{"compound": "amorphous InGaZnO4", "system": "Ga atom (bonded to 5 O; 2.79 Å from the defect) at interstitial H (charge -1; as H on metal; nearest metals In at 1.9 Å, In at 1.9 Å, Ga at 2.8 Å, Ga at 2.8 Å and Zn at 3.2 Å)", "method": "LAK on r2SCAN geometries", "remark": "such values missed their lab check; a learned potential made the glass; usually not the lowest form at this charge; includes a lasting rearrangement of the glass", "quadrupole interaction constant C_Q of the ⁷¹Ga nucleus [MHz]": 11.5}
{"compound": "amorphous SiO2 with 4.1 OH per nm²", "system": "C atom (in C2H4O; bonded to H, O and C, and to O of the surface) of reacted MeCHO (inserted into a surface Si-O bond), coverage 0.69 per nm²", "method": "HSE06 ΔSCF on r2SCAN+rVV10 geometries", "remark": "its lab check passed, but had no case like this; one small patch, and a learned potential made the glass; the surface is metastable, as it has a lower form; other products may be lower", "BE(C 1s) relative to E_vac of the surface prior to adsorption (single-line experimental calibration) [eV]": 294.22}
{"compound": "MoF2 adsorbed on Mo(110) with an F precoverage of 3.6 nm⁻²", "system": "supercell area of 1.12 nm²", "method": "rev-vdW-DF2", "adsorbate net charge from Bader charge analysis [e]": -0.72, "adsorption-induced work function shift Δφ [eV]": -0.07, "top harmonic vibrational frequency of the adsorbed species [1/cm]": 501}
{"compound": "reaction RuCp(CO)* → Ru(CO)* + (Cp)* on Ru(10-11)", "method": "rev-vdW-DF2", "remark": "DFT didn't follow the whole path", "Ru-C separation at the saddle point for the dissociating bond [Å]": 3.28, "imaginary frequency of the transition state (magnitude, rigid slab) [1/cm]": 43, "net Bader charge on the adsorbate in the activated complex [e]": -0.82, "zero-point energy correction to the forward activation energy [eV]": -0.11}
{"compound": "SiF2/hydroxylated m-HfO2(-111), OH density 2.3 nm⁻² terminal and 2.3 nm⁻² bridging", "system": "coverage 0.76 × 10¹⁴ cm⁻², molecular state", "method": "HSE06-D3//r2SCAN+rVV10", "remark": "not checked against measurements", "adsorption energy E_ads (negative = exothermic) [eV]": -2.21}
{"compound": "otherwise H-terminated Si(111)", "system": "band of the antisymmetric Si-Cl stretch of Cl bonded to Si (one mode per cell) at the reacting site after the step SiH2Cl2(g) → SiHCl2* + H* (at two neighbouring top atoms (bare Si and bare Si)), 1.2 nm² surface cell", "method": "rev-vdW-DF2", "remark": "the product may have lower forms", "ω_harm [1/cm]": 532}
{"compound": "an isolated pair of neutral Mo and W atoms", "system": "lowest electronic state found, classical scattering by the repulsive part of the potential, W striking Mo at rest, by laboratory energy", "method": "scalar-relativistic r2SCAN", "remark": "not checked against measurements", "nuclear stopping cross-section Sn(E) at E = 292 eV [eV Å²]": 609, "nuclear stopping cross-section Sn(E) at E = 875 eV [eV Å²]": 1250, "nuclear stopping cross-section Sn(E) at E = 2916 eV [eV Å²]": 2500, "nuclear stopping cross-section Sn(E) at E = 8748 eV [eV Å²]": 4220}
{"compound": "rhombohedral tungsten trichloride", "space_group": "R-3, No. 148", "method": "rev-vdW-DF2", "remark": "has imaginary modes; open d shells are described poorly without a U", "ω_max (no LO–TO splitting) [1/cm]": 361, "zero-point energy [eV per atom]": 0.035, "vibrational contribution to the molar entropy at 298 K, per mole of formula units [J/(mol K)]": 134.9}